Calculated properties

bare TiN(100), full inhibitor layer of (diethylamino)trimethylsilane (bound by SiMe3(NEt2) → SiC7H18N* + ½ H2), 1.78 nm² cell, 1.7 molecules per nm² / rev-vdW-DF2//r2SCAN+rVV10 (remark: r2SCAN+rVV10 missed its lab check on layers' densities and losses; this layer may not form) / mean reaction energy per molecule: -0.42 eV / reaction energy of putting back the most weakly held molecule: -0.51 eV
bare Ru(0001) surface, full inhibitor layer of benzoic acid (bound by PhCOOH → C7H5O2* + ½ H2), 1.57 nm² cell, 1.9 molecules per nm² / r2SCAN+rVV10 (remark: this method missed its lab check on layers' densities and losses) / mean reaction energy per molecule: -3.64 eV / reaction energy of putting back the most weakly held molecule: -3.66 eV
bare Cu(111) surface, full inhibitor layer of hexanethiol (bound by HexSH → C6H13S* + ½ H2), 1.48 nm² cell, 6.1 molecules per nm² / r2SCAN+rVV10 (remark: this method missed its lab check on layers' densities and losses) / mean reaction energy per molecule: -1.75 eV / reaction energy of putting back the most weakly held molecule: -2.15 eV
amorphous SiO2 with 4.1 OH per nm², full inhibitor layer of aniline (bound by aniline + OH* → C6H6N* + H2O), 1.45 nm² cell, 3.4 molecules per nm² / HSE06-D3(BJ)//r2SCAN+rVV10 (remark: r2SCAN+rVV10 missed its lab check on layers' densities and losses; one patch of a glass that a learned potential made; the full layer is unfavourable at 200 °C and 100 Pa; the slab has a lower form; this layer may not form) / mean reaction energy per molecule: 0.05 eV / reaction energy of putting back the most weakly held molecule: 0.16 eV
bare Mo(110) surface, full inhibitor layer of pyrrole (bound by pyrrole → C4H4N* + ½ H2), 1.54 nm² cell, 4.6 molecules per nm² / optB88-vdW//r2SCAN+rVV10 (remark: r2SCAN+rVV10 missed its lab check on layers' densities and losses; the full layer is unfavourable at 200 °C and 100 Pa) / mean reaction energy per molecule: -1.36 eV / reaction energy of putting back the most weakly held molecule: -0.24 eV
amorphous HfO2 with 6.7 OH per nm², full inhibitor layer of hexamethyldisilazane (bound by SiMe3(NHSiMe3) + H* → SiC3H9* + SiC3H11N), 1.19 nm² cell, 2.5 molecules per nm² / HSE06-D3(BJ)//r2SCAN+rVV10 (remark: r2SCAN+rVV10 missed its lab check on layers' densities and losses; one patch of a glass that a learned potential made; this layer may not form) / mean reaction energy per molecule: -0.84 eV / reaction energy of putting back the most weakly held molecule: -0.71 eV